{"compound": "Cu2ZnO4", "space_group": "No. 227", "method": "r2SCAN", "energy of formation [eV per atom]": -0.93}